DFT results

Y₂Ir₂In (space group Immm, #71); optB86b-vdW; mean density of states in a window of roughly ±0.2 eV centred on E_F: 0.685 states/eV per atom
TiSTe (space group P-6m2, #187), on the lattice of MoSTe; r2SCAN+rVV10; mean density of states in a window of roughly ±0.2 eV centred on E_F: 0.835 states/eV per atom
Pd₂In₃ (space group P-3m1, #164), -2.4% biaxial strain in the (0001) plane, other dimensions held; TM; mean density of states in a window of roughly ±0.2 eV centred on E_F: 0.269 states/eV per atom
Ta₂CrFe (space group Fm-3m, #225), +2% biaxial strain in the (001) plane; HSE; mean density of states in a window of roughly ±0.2 eV centred on E_F: 0.194 states/eV per atom; mean carrier speed at the Fermi energy: 4.977 10⁵ m/s; total energy per atom referenced to zero strain: 19.10 meV atom⁻¹; half-trace of the in-plane stress tensor (compression negative): 10.47 GPa
CrB-type NbB, +3% biaxial strain in the (010) plane; OFR2; mean density of states in a window of roughly ±0.2 eV centred on E_F: 0.229 states/eV per atom; mean carrier speed at the Fermi energy: 5.472 10⁵ m/s; total energy per atom referenced to zero strain: 36.97 meV atom⁻¹; half-trace of the in-plane stress tensor (compression negative): 16.80 GPa
RuPdSi₂ (space group Pmc2₁, #26); r2SCAN+rVV10; mean density of states in a window of roughly ±0.2 eV centred on E_F: 0.141 states/eV per atom
SrMgCu2 (space group R-3m); r2SCAN+SOC; mean density of states in a window of roughly ±0.2 eV centred on E_F: 0.465 states/eV per atom; mean carrier speed at the Fermi energy: 7.131 10⁵ m/s
Nb₂Pt (space group I4/mcm, #140), at 9 GPa; r²SCAN; mean density of states in a window of roughly ±0.2 eV centred on E_F: 0.864 states/eV per atom
Nb2SnS6 (space group P-3m1); LAK; mean density of states in a window of roughly ±0.2 eV centred on E_F: 0.476 states/eV per atom
Al₄AsSe₃ (space group I4/mmm, #139), on the lattice of Al4AsS3; r²SCAN; mean density of states in a window of roughly ±0.2 eV centred on E_F: 0.280 states/eV per atom
rutile VO₂ (space group P4₂/mnm, #136), +0.75% biaxial strain in the (110) plane; v2-sregTM; mean density of states in a window of roughly ±0.2 eV centred on E_F: 0.489 states/eV per atom; spin polarisation in the vicinity of the Fermi level: 99.96 %; max. atomic spin moment m_s: 1.077 μB
Sr₄Zn (space group I4/m, #87); optB88-vdW; mean density of states in a window of roughly ±0.2 eV centred on E_F: 1.170 states/eV per atom
Ge3Sn3C2 (space group R3m); LDA; mean density of states in a window of roughly ±0.2 eV centred on E_F: 0.189 states/eV per atom
Sc₄As₃Se (space group Cmmm, #65); LDA; mean density of states in a window of roughly ±0.2 eV centred on E_F: 0.261 states/eV per atom
orthorhombic SrCuO₂, -3% biaxial strain in the (010) plane; r2SCAN+SOC (remark: doubtful: a missing or small moment may come from starting with too little spin, or none); mean density of states in a window of roughly ±0.2 eV centred on E_F: 0.173 states/eV per atom
Zr₃ScAu₄ (space group I4mm, #107); rVV10; mean density of states in a window of roughly ±0.2 eV centred on E_F: 0.622 states/eV per atom
TiPt2S2Se4 (space group P3m1), at 4 GPa; optB88-vdW; mean density of states in a window of roughly ±0.2 eV centred on E_F: 0.269 states/eV per atom
La₂PdAgGe₂ (space group P-6m2, #187); r²SCAN; mean density of states in a window of roughly ±0.2 eV centred on E_F: 0.528 states/eV per atom; direction-averaged ω_p: 3.028 eV; Drude ħω_p (ab-plane component): 3.641 eV; unscreened plasma frequency along c: 0.996 eV; (ρλ)_avg over directions: 27.66 10⁻¹⁶ Ω m²; ρ_0λ within the basal plane: 19.19 10⁻¹⁶ Ω m²
SrMo₂Si₂C (space group P4/mmm, #123); SOGGA11; mean density of states in a window of roughly ±0.2 eV centred on E_F: 0.506 states/eV per atom; Voigt–Reuss–Hill shear modulus: 91.80 GPa; modulus of elasticity (Hill average): 221.8 GPa; second-order elastic constant C11: 324.8 GPa; second-order elastic constant C12: 79.34 GPa; second-order elastic constant C13: 52.22 GPa
InB4P4Sb (space group Imm2); GGA-PBEsol; mean density of states in a window of roughly ±0.2 eV centred on E_F: 0.108 states/eV per atom; Voigt–Reuss–Hill shear modulus: 78.23 GPa; modulus of elasticity (Hill average): 194.1 GPa; Hill-averaged Poisson ratio: 0.241; hardness (Vickers, empirical estimate): 11.81 GPa; polycrystalline longitudinal elastic wave velocity v_l: 7.149 km/s
Zr₂Zn (space group P6₃/mmc, #194); vdW-DF-cx; mean density of states in a window of roughly ±0.2 eV centred on E_F: 1.458 states/eV per atom
V₂Se₃ (space group R-3c, #167); GGA-PBEsol (remark: not the ground state; doubtful); mean density of states in a window of roughly ±0.2 eV centred on E_F: 0.771 states/eV per atom; Voigt–Reuss–Hill shear modulus: 37.59 GPa; modulus of elasticity (Hill average): 101.1 GPa; second-order elastic constant C11: 121.1 GPa; second-order elastic constant C12: 91.57 GPa; second-order elastic constant C13: 101.9 GPa
Sr2Si3Al (space group P-6m2); HSE (remark: doubtful); mean density of states in a window of roughly ±0.2 eV centred on E_F: 0.399 states/eV per atom
Ba₃CoN₂O (space group P4/mmm, #123); PBEsol+SOC; mean density of states in a window of roughly ±0.2 eV centred on E_F: 0.574 states/eV per atom; max. atomic spin moment m_s: 1.321 μB; max. abs. orbital moment on a single atom: 0.116 μB